Computed values

ordered Sn0.6Si0.1Ge0.3 in Imm2, under an applied pressure of 2 GPa by PBEsol → average volume per atom 28 Å³/atom